Simulation summary

We ran transition-state theory on optB88-vdW//r²SCAN+rVV10 on the reaction Ru(tmm)(CO)2* + H2 → Ru(tmm)(CO)2(H2) (which leaves the surface) on amorphous Si3N4 with 4.3 NH2 and 4.3 NH per nm², carrying the product of Ru(tmm)(CO)3 → Ru(tmm)(CO)2* + CO (cell footprint 1.16 nm², gas pressure set to 10 Pa) (remark: not checked against measurements; its edge-sharing tetrahedra may be unusually reactive; one patch of a glass that a learned potential made; the slab has a lower form) and found that its Arrhenius activation energy of the gaseous product's desorption step, 250 °C is 0.70 eV and its log10(k_des/s⁻¹) of the gaseous product at 250 °C is 11.0.
When the reaction O-H* + HfCl4 → O-HfCl3* + HCl at a full inhibitor layer of trimethoxy(propyl)silane (bound by Si(nPr)(OMe)3 + H* → SiC5H13O2* + CH4O; 2.0 per nm²), less one molecule per cell, on a-TiO2 slab with 4.1 surface OH per nm² (cell footprint 1.46 nm², gas pressure set to 10 Pa) is calculated with transition-state theory on HSE06-D3(BJ)//r²SCAN+rVV10 (remark: not checked against measurements; one patch of a glass that a learned potential made; with estimated vibrations), the Arrhenius activation energy of the gaseous product's desorption step, 250 °C is 0.52 eV and the log10(k_des/s⁻¹) of the gaseous product at 250 °C is 10.8.
When the reaction O-H* + PCl3 → O-PCl2* + HCl on amorphous SiO2 with 4.1 OH per nm² (1.45 nm² cell, gas at 10 Pa) is calculated with transition-state theory on rev-vdW-DF2//r²SCAN+rVV10 (remark: not checked against measurements; one patch of a glass that a learned potential made; the slab has a lower form), the Arrhenius activation energy of the gaseous product's desorption step, 250 °C is 0.24 eV and the log10(k_des/s⁻¹) of the gaseous product at 250 °C is 12.9.
When the reaction O-H* + Hf(NEtMe)4 → O-Hf(NEtMe)3* + HNEtMe (Hf(NEtMe)4 = tetrakis(ethylmethylamido)hafnium) at a full inhibitor layer of (dimethylamino)trimethylsilane (bound by SiMe3(NMe2) + H* → SiC3H9* + C2H7N; 2.5 per nm²) on a-HfO2 slab with 6.7 surface OH per nm² (cell footprint 1.19 nm², gas pressure set to 10 Pa) is calculated with transition-state theory on r²SCAN+rVV10 (remark: not checked against measurements; a surface atom is drawn up, over an unknown barrier; one patch of a glass that a learned potential made; other bonds change too; with estimated vibrations), the Arrhenius activation energy of the gaseous product's desorption step, 250 °C is 0.96 eV, the log10(ν_des / s⁻¹) of the gaseous product at 250 °C is 16.5 and the log10(k_des/s⁻¹) of the gaseous product at 250 °C is 7.3.
We ran transition-state theory on HSE06-D3(BJ)//r²SCAN+rVV10 on the reaction C4H10O3P* + H2O → BuPO3H2 + OH* at a full inhibitor layer of butylphosphonic acid (bound by BuPO3H2 + OH* → PC4H10O3* + H2O; 4.5 per nm²) on hydroxylated (-111) surface of monoclinic ZrO2, with 4.5 bridging OH groups per nm² (cell footprint 1.33 nm², gas pressure set to 10 Pa) (remark: r2SCAN+rVV10 missed its lab check on layers' densities and losses; other bonds change too; the reference surface relaxed to a lower form) and found that its Arrhenius activation energy of the gaseous product's desorption step, 250 °C is 1.61 eV and its log10(k_des/s⁻¹) of the gaseous product at 250 °C is 5.3.
When the reaction C2H5S* + H2 → EtSH + H* at a full inhibitor layer of ethanethiol (bound by EtSH → C2H5S* + ½ H2; 5.9 per nm²) on Mo (110), bare (cell footprint 1.54 nm², gas pressure set to 10 Pa) is calculated with transition-state theory on optB88-vdW//r²SCAN+rVV10 (remark: r2SCAN+rVV10 missed its lab check on layers' densities and losses; with estimated vibrations), the Arrhenius activation energy of the gaseous product's desorption step, 250 °C is 0.70 eV and the log10(k_des/s⁻¹) of the gaseous product at 250 °C is 11.3.
When the reaction Ru(C6H6)(chd) → Ru(chd)* + C6H6* (and then C6H6 leaves to the gas; Ru(C6H6)(chd) = (benzene)(1,3-cyclohexadiene)ruthenium) on clean TiN(100) (cell footprint 1.16 nm², gas pressure set to 10 Pa) is calculated with transition-state theory on optB88-vdW//r²SCAN+rVV10 (remark: not checked against measurements), the Arrhenius activation energy of the gaseous product's desorption step, 250 °C is 0.78 eV and the log10(k_des/s⁻¹) of the gaseous product at 250 °C is 8.1.
When the reaction O-H* + Hf(MeCp)2Me2 → O-Hf(MeCp)2Me* + CH4 (Hf(MeCp)2Me2 = dimethylbis(methylcyclopentadienyl)hafnium) on a-Ta2O5 slab with 4.7 surface OH per nm² (cell footprint 1.27 nm², gas pressure set to 10 Pa) is calculated with transition-state theory on optB88-vdW//r²SCAN+rVV10 (remark: not checked against measurements; one patch of a glass that a learned potential made; the slab has a lower form), the Arrhenius activation energy of the gaseous product's desorption step, 250 °C is 0.21 eV and the log10(k_des/s⁻¹) of the gaseous product at 250 °C is 11.2.
When the reaction [C6H6N]* + Hf(OiPr)4 → OiPr* + [C6H6N]Hf(OiPr)3 (Hf(OiPr)4 = tetraisopropoxohafnium) at a full inhibitor layer of aniline (bound by aniline → C6H6N* + ½ H2; 5.4 per nm²) on bare Cu(111) (1.48 nm² cell, gas at 10 Pa) is calculated with transition-state theory on r²SCAN+rVV10 (remark: not checked against measurements; a surface atom is drawn up, over an unknown barrier; with estimated vibrations), the Arrhenius activation energy of the gaseous product's desorption step, 250 °C is 1.53 eV, the log10(ν_des / s⁻¹) of the gaseous product at 250 °C is 19.2 and the log10(k_des/s⁻¹) of the gaseous product at 250 °C is 4.5.
We ran transition-state theory on HSE06-D3(BJ)//r²SCAN+rVV10 on the reaction Si-H* + HfCl4 → Si-Cl* + HfHCl3 on Si(100) (2×1) reconstructed surface with every dimer atom capped by one H (cell footprint 1.18 nm², gas pressure set to 10 Pa) (remark: not checked against measurements) and found that its Arrhenius activation energy of the gaseous product's desorption step, 250 °C is 0.76 eV and its log10(k_des/s⁻¹) of the gaseous product at 250 °C is 10.2.
When the reaction O-H* + MoO2Cl2 → O-MoO2Cl* + HCl at a full inhibitor layer of HCOOH (bound by HCOOH + OH* → CHO2* + H2O; 4.5 per nm²), less one molecule per cell, on a-Al2O3 slab with 7.2 surface OH per nm² (cell footprint 1.11 nm², gas pressure set to 10 Pa) is calculated with transition-state theory on optB88-vdW//r²SCAN+rVV10 (remark: not checked against measurements; one patch of a glass that a learned potential made; the slab has a lower form; with estimated vibrations), the Arrhenius activation energy of the gaseous product's desorption step, 400 °C is 0.39 eV and the log10(k_des/s⁻¹) of the gaseous product at 400 °C is 12.1.
We ran transition-state theory on rev-vdW-DF2//r²SCAN+rVV10 on the reaction O-H* + MoO2Br2 → O-MoO2Br* + HBr on native copper oxide modeled as Cu2O(100) with 5.6 bridging OH nm⁻² (cell footprint 1.43 nm², gas pressure set to 10 Pa) (remark: not checked against measurements) and found that its Arrhenius activation energy of the gaseous product's desorption step, 250 °C is 0.31 eV and its log10(k_des/s⁻¹) of the gaseous product at 250 °C is 11.9.